DFT results

Task: estimate the r²SCAN+rVV10 result for triclinic C8H8Ag2N4O5S (P-1).
Answer: calculated direct-gap volume deformation potential a_V 0.10 eV and bulk modulus 29.3 GPa

Q: What does r2SCAN give for monoclinic BaYF5 (C2/c)?
A: The calculated direct-gap volume deformation potential a_V is -3.35 eV and the bulk modulus is 77.2 GPa.

Q: What does r²SCAN+U give for Ba4Mn3ZrO12 (R-3m)?
A: The calculated direct-gap volume deformation potential a_V is -3.89 eV, the logarithmic volume derivative of the magnetic moment is 0.40 and the bulk modulus is 134 GPa.

Task: estimate the r2SCAN result for orthorhombic BaCr2S4 (Pmmn).
Answer: calculated direct-gap volume deformation potential a_V 0.03 eV, logarithmic volume derivative of the magnetic moment 0.34 and bulk modulus 61.9 GPa